First-principles data

MgB2C2 (Pnnm) by hybrid DFT (HSE06) => calculated E_gap 2.25 eV
orthorhombic CuHgSeI (No. 51) by HSE06+D3 => calculated E_gap 1.83 eV
cubic Cs2SiBr6 (No. 225) by hybrid DFT (HSE06) => calculated E_gap 2.71 eV
orthorhombic beta-LiAlO2 by hybrid DFT (HSE06) => calculated E_gap 6.94 eV
hexagonal HfIrSn (No. 190) by DFT-PBE => calculated E_gap 0.00 eV
Cs2CuScBr6 (Fm-3m) by DD-r2SCANH with spin-orbit coupling => calculated E_gap 4.29 eV
tetragonal Eu2Rh11H6 (No. 123) by DFT (r2SCAN) => calculated E_gap 0.00 eV
YSc3Ge (I4/mmm) by DFT (r2SCAN) => calculated E_gap 0.00 eV